DFT results

We ran LDA on cubic FeGa [Pm-3m, no. 221] and found that its c12 is 181.1 GPa, its c44 is 146.1 GPa, its maximum atom-resolved spin moment is 0.639 μ_B, its VRH Poisson's ratio is 0.302, its longitudinal wave velocity of the polycrystalline aggregate is 6.183 km s⁻¹ and its v_t (polycrystal) is 3.296 km s⁻¹.
When cubic ScRhFeCd [F-43m, no. 216] is calculated with LDA, the c12 is 136.2 GPa, the c44 is 78.04 GPa, the maximum atom-resolved spin moment is 1.838 μ_B and the VRH Poisson's ratio is 0.351.
When cubic VFeCoIn [F-43m, no. 216] is calculated with r2SCAN (remark: not the ground state; doubtful), the c12 is 121.5 GPa, the c44 is 87.33 GPa, the maximum atom-resolved spin moment is 2.623 μ_B, the VRH Poisson's ratio is 0.357, the longitudinal wave velocity of the polycrystalline aggregate is 4.679 km s⁻¹ and the v_t (polycrystal) is 2.205 km s⁻¹.
We ran PBEsol on ScNbMn2 [P4/mmm] and found that its c12 is 100.2 GPa, its c13 is 84.55 GPa, its c33 is 252.0 GPa, its c44 is 37.16 GPa, its maximum atom-resolved spin moment is 0.914 μ_B and its VRH Poisson's ratio is 0.335.
When tetragonal AuMn2Zn [I-4m2, no. 119] is calculated with PBEsol (remark: not the ground state), the c12 is 123.3 GPa, the c13 is 98.72 GPa, the c33 is 156.1 GPa, the c44 is 57.89 GPa, the maximum atom-resolved spin moment is 3.485 μ_B and the VRH Poisson's ratio is 0.330.
We ran LDA on cubic MnIrCoGe [F-43m, no. 216] and found that its c12 is 224.9 GPa, its c44 is 108.8 GPa, its maximum atom-resolved spin moment is 3.179 μ_B, its VRH Poisson's ratio is 0.365, its longitudinal wave velocity of the polycrystalline aggregate is 5.307 km s⁻¹ and its v_t (polycrystal) is 2.447 km s⁻¹.
When rhombohedral Eu2CuZn [R3m, no. 160] is calculated with r2SCAN+D3(BJ), the c12 is 35.54 GPa, the c13 is 16.04 GPa, the c33 is 28.22 GPa, the c44 is 9.70 GPa, the maximum atom-resolved spin moment is 7.032 μ_B and the VRH Poisson's ratio is 0.409.
When rhombohedral LaAuMn2 [R3m, no. 160] is calculated with PBEsol (remark: not the ground state), the c12 is 2.72 GPa, the c13 is 4.42 GPa, the c33 is 52.49 GPa, the c44 is 8.08 GPa, the maximum atom-resolved spin moment is 3.388 μ_B and the VRH Poisson's ratio is 0.231.